{"formula": "AgCl(10-10) slab", "sg": "P63mc", "case": "7.3 Å thick", "xc": "rSCAN", "EA [eV]": 4.61, "measured": "AgCl (Fm-3m): electron affinity = 3 eV"}
{"formula": "Mg4AlSb", "sg": "R-3m", "case": "(11-20) surface, 4.7 Å film", "xc": "DFT-LDA", "EA [eV]": 3.55}
{"formula": "LaLuS3", "sg": "P21/m", "case": "(100) surface, 6.9 Å film", "xc": "GGA-PBE", "EA [eV]": 3.15}
{"formula": "ZnSiN2(11-20) slab", "sg": "R-3m", "case": "8.5 Å thick", "xc": "HSE06@PBE", "EA [eV]": 3.60}
{"formula": "MgV2O6(110) slab", "sg": "C2/m", "case": "6.5 Å thick", "xc": "GGA-PBEsol", "EA [eV]": 4.97}
{"formula": "trigonal Te", "sg": "P3121", "case": "(0001) surface, 11.9 Å film", "xc": "HSEsol", "EA [eV]": 5.50, "measured": "Te (P3121): electron affinity = 4.6 eV"}
{"formula": "Al5P3As2", "sg": "R3m", "case": "(11-20) surface, 3.9 Å film", "xc": "HSEsol", "EA [eV]": 3.59}
{"formula": "KInTe2(101) slab", "sg": "I4/mcm", "case": "8.3 Å thick", "xc": "GGA-PBE", "EA [eV]": 3.08}
{"formula": "W4Se7S", "case": "atomically thin sheet", "xc": "GGA-PBEsol", "remark": "doubtful", "EA [eV]": 3.47}
{"formula": "orthorhombic ZnSb", "sg": "Pbca", "case": "(001) surface, 4.0 Å film", "xc": "HSE06@PBE", "EA [eV]": 3.54}
{"formula": "ZnHgTe2(11-20) slab", "sg": "R3m", "case": "6.8 Å thick", "xc": "GGA-PBE", "EA [eV]": 4.08}
{"formula": "wurtzite MgO(10-10) slab", "case": "11.4 Å thick", "xc": "HSE06@PBE", "EA [eV]": 2.23, "measured": "MgO (Fm-3m): electron affinity = 0.85 eV"}
{"formula": "In2AlAs2Sb(100) slab", "sg": "Imm2", "case": "8.7 Å thick", "xc": "RPBE", "EA [eV]": 3.82}
{"formula": "zinc blende GaP(110) slab", "sg": "F-43m", "case": "11.5 Å thick", "xc": "PBE+D3", "EA [eV]": 4.16, "measured": "electron affinity = 3.45 eV (single crystal, (110) face, cleaved surface, approximate preliminary value, photoemission)"}
{"formula": "Ge3Sn", "sg": "C2/m", "case": "(110) surface, 4.0 Å film, hydrogen-capped", "xc": "WC", "EA [eV]": 3.04}
{"formula": "InAlPSb", "sg": "P3m1", "case": "(11-20) surface, 4.2 Å film", "xc": "GGA-PBEsol", "EA [eV]": 3.76}